Calculated properties

rutile-type FeO2; r²SCAN+U; B_0: 148 GPa